## triclinic C6H28N6S6Pb2 (P-1)
DFT (PBEsol) results
remark: without LO-TO splitting
highest phonon wavenumber at q = 0 (without LO–TO splitting): 3318 cm^-1

## monoclinic Mg3CdZn2Se6 (Cm)
DFT (r2SCAN) results
calculated min. direct gap: 2.284 eV

## orthorhombic Hg2SSe (Pmmn)
DFT (PBEsol) results
heat of formation: -0.08 eV atom⁻¹

## PdNb2O6 (C2/m)
PET-OMat-S (machine-learned potential) results
remark: without LO-TO splitting
highest phonon wavenumber at q = 0 (without LO–TO splitting): 793 cm^-1